HfZrO4 (Pc), La on Hf's site next to N on O's site, an ordered alloy, in its lowest form at each charge by DFT-r2SCAN (remark: the pair may not be bound; not checked against measurements) → min eig(P_ij), elastic dipole tensor, q = -2, E_F − E_VBM = 0 (positive for expansion) 18.0 eV, elastic dipole P_mid (intermediate eigenvalue, positive for outward expansion of the crystal), charge -2, E_F = VBM 26.1 eV, maximum principal elastic dipole, charge -2, E_F − E_VBM = 0 (positive for expansion) 32.1 eV
Si, Bi_Si-C_Si associate, most favourable atomic arrangement for each defect charge by DD-r2SCAN → min eig(P_ij), elastic dipole tensor, q = -1, E_F − E_VBM = 0 (positive for expansion) -9.9 eV, elastic dipole P_mid (intermediate eigenvalue, positive for outward expansion of the crystal), charge -1, E_F = VBM -9.9 eV, maximum principal elastic dipole, charge -1, E_F − E_VBM = 0 (positive for expansion) 8.1 eV